[DFT (r2SCAN)] Sc6CuGa5 (space group Cmmm, #65): formation energy from the elements = -0.59 eV/atom